- triclinic C18H24K2O8S2 in P-1: r2SCAN+rVV10 electrons per atom (filled shells, K 3p) 6.0, band centre from the valence band top (filled shells, K 3p) -10.88 eV, electrons per atom (filled shells, H 1s) 0.7, band centre from the valence band top (filled shells, H 1s) -4.89 eV, electrons per atom (filled shells, C 2p) 3.0, band centre from the valence band top (filled shells, C 2p) -4.10 eV
- LaCoBN in P4/nmm: r2SCAN electrons per atom (filled shells, La 5d) 1.7, band centre from the Fermi level (filled shells, La 5d) -3.13 eV, electrons per atom (filled shells, La 4f) 0.2, band centre from the Fermi level (filled shells, La 4f) -2.24 eV, electrons per atom (filled shells, Co 3d) 7.9, band centre from the Fermi level (filled shells, Co 3d) -1.44 eV
- orthorhombic Hg(ClO3)(OH) in Pbcm: r2SCAN+rVV10 electrons per atom (filled shells, O 2p) 4.8, band centre from the valence band top (filled shells, O 2p) -3.09 eV
- monoclinic BaPt2BiSb in P2_1/m: r2SCAN+rVV10 electrons per atom (filled shells, Ba 5p) 6.0, band centre from the Fermi level (filled shells, Ba 5p) -13.52 eV, electrons per atom (filled shells, Pt 5d) 9.2, band centre from the Fermi level (filled shells, Pt 5d) -3.25 eV, electrons per atom (filled shells, Bi 6s) 1.8, band centre from the Fermi level (filled shells, Bi 6s) -11.18 eV
- tetragonal LaNbAsO in P4/nmm: r2SCAN electrons per atom (filled shells, As 4s) 1.6, band centre from the Fermi level (filled shells, As 4s) -10.83 eV, electrons per atom (filled shells, As 4p) 3.7, band centre from the Fermi level (filled shells, As 4p) -2.84 eV, electrons per atom (filled shells, O 2p) 4.7, band centre from the Fermi level (filled shells, O 2p) -3.60 eV
- monoclinic Tl3YCl6 in C2: r2SCAN+rVV10 electrons per atom (filled shells, Tl 6s) 1.9, band centre from the valence band top (filled shells, Tl 6s) -2.87 eV, electrons per atom (filled shells, Tl 6p) 0.7, electrons per atom (filled shells, Y 4d) 1.6, electrons per atom (filled shells, Cl 3p) 5.4, band centre from the valence band top (filled shells, Cl 3p) -1.73 eV
- monoclinic Sc6Sb2AsSe3 in C2/m: r2SCAN electrons per atom (filled shells, Sc 3d) 1.9, band centre from the Fermi level (filled shells, Sc 3d) -3.04 eV, electrons per atom (filled shells, Sb 5s) 1.6, band centre from the Fermi level (filled shells, Sb 5s) -10.04 eV, electrons per atom (filled shells, Sb 5p) 4.0, band centre from the Fermi level (filled shells, Sb 5p) -3.05 eV
- monoclinic Ce5AmN6 in C2/m: r2SCAN electrons per atom (filled shells, Am 5f) 6.4, band centre from the Fermi level (filled shells, Am 5f) -0.65 eV, electrons per atom (filled shells, N 2p) 3.9, band centre from the Fermi level (filled shells, N 2p) -2.86 eV